{"compound": "wurtzite AlN", "system": "La on the Al site adjacent to an Al vacancy, ground-state configuration along the migration path", "method": "r²SCAN", "remark": "not checked against measurements", "lowest of the three principal elastic dipole components, charge -3, Fermi level pinned to the VBM (positive = lattice dilation) [eV]": -0.5, "middle eigenvalue of the elastic dipole tensor, charge state -3, EF at the valence band maximum (positive for lattice expansion) [eV]": 39.9, "P1 in the -3 charge state for EF = Ev (elastic dipole principal values ordered P1 ≥ P2 ≥ P3, positive for dilatation of the crystal) [eV]": 43.6}
{"compound": "zincblende GaP", "space_group": "F-43m", "system": "Si on the Ga site adjacent to a P vacancy, most stable configuration of each charge state", "method": "HSE06", "remark": "the pair may not be bound; not checked against measurements", "lowest of the three principal elastic dipole components, charge +2, Fermi level pinned to the VBM (positive = lattice dilation) [eV]": 0.9, "middle eigenvalue of the elastic dipole tensor, charge state +2, EF at the valence band maximum (positive for lattice expansion) [eV]": 0.9, "P1 in the +2 charge state for EF = Ev (elastic dipole principal values ordered P1 ≥ P2 ≥ P3, positive for dilatation of the crystal) [eV]": 1.8}
{"compound": "alpha-Al2O3", "space_group": "R-3c", "system": "Zr on the Al site, most stable configuration of each charge state", "method": "HSE06", "remark": "not checked against measurements", "lowest of the three principal elastic dipole components, charge +1, Fermi level pinned to the VBM (positive = lattice dilation) [eV]": 15.5, "middle eigenvalue of the elastic dipole tensor, charge state +1, EF at the valence band maximum (positive for lattice expansion) [eV]": 15.5, "P1 in the +1 charge state for EF = Ev (elastic dipole principal values ordered P1 ≥ P2 ≥ P3, positive for dilatation of the crystal) [eV]": 18.8}
{"compound": "monoclinic ZrO2", "system": "interstitial Ge atom, ground-state configuration along the migration path", "method": "r²SCAN", "remark": "a rival form or path lies close; not checked against measurements", "lowest of the three principal elastic dipole components, charge +4, Fermi level pinned to the VBM (positive = lattice dilation) [eV]": 1.6, "middle eigenvalue of the elastic dipole tensor, charge state +4, EF at the valence band maximum (positive for lattice expansion) [eV]": 14.1, "P1 in the +4 charge state for EF = Ev (elastic dipole principal values ordered P1 ≥ P2 ≥ P3, positive for dilatation of the crystal) [eV]": 25.8}
{"compound": "diamond cubic Si", "space_group": "Fd-3m", "system": "N on Si's site, in its lowest form at each charge", "method": "DD-r2SCAN", "P_min (q = 0), lowest principal value of the elastic dipole tensor Pij (P > 0 for expansion) [eV]": -17.2, "intermediate principal elastic dipole component, charge 0 (sign convention: positive = expansive) [eV]": -17.2, "P1 in the 0 charge state (elastic dipole principal values ordered P1 ≥ P2 ≥ P3, positive for dilatation of the crystal) [eV]": -0.1}
{"compound": "4H-SiC", "system": "interstitial P atom, ground-state configuration along the migration path", "method": "HSE06", "remark": "a rival form or path lies close; not checked against measurements", "lowest of the three principal elastic dipole components, charge +3, Fermi level pinned to the VBM (positive = lattice dilation) [eV]": 26.9, "middle eigenvalue of the elastic dipole tensor, charge state +3, EF at the valence band maximum (positive for lattice expansion) [eV]": 33.1, "P1 in the +3 charge state for EF = Ev (elastic dipole principal values ordered P1 ≥ P2 ≥ P3, positive for dilatation of the crystal) [eV]": 43.9}
{"compound": "InGaZnO4", "space_group": "P2/m", "system": "N on O's site next to a vacancy of O, with its cations ordered, in its lowest form at each charge", "method": "DD-r2SCAN", "remark": "the pair may not be bound; the supercell may bias an open shell's anisotropy; not checked against measurements", "lowest of the three principal elastic dipole components, charge +2, Fermi level pinned to the VBM (positive = lattice dilation) [eV]": 2.7, "middle eigenvalue of the elastic dipole tensor, charge state +2, EF at the valence band maximum (positive for lattice expansion) [eV]": 5.4, "P1 in the +2 charge state for EF = Ev (elastic dipole principal values ordered P1 ≥ P2 ≥ P3, positive for dilatation of the crystal) [eV]": 11.2}
{"compound": "CuAu-type In0.5Ga0.5As", "system": "As vacancy, ordered alloy, lowest-energy configuration for each charge state", "method": "HSE06", "remark": "not checked against measurements", "lowest of the three principal elastic dipole components, charge +1, Fermi level pinned to the VBM (positive = lattice dilation) [eV]": -10.2, "middle eigenvalue of the elastic dipole tensor, charge state +1, EF at the valence band maximum (positive for lattice expansion) [eV]": -3.3, "P1 in the +1 charge state for EF = Ev (elastic dipole principal values ordered P1 ≥ P2 ≥ P3, positive for dilatation of the crystal) [eV]": 4.0}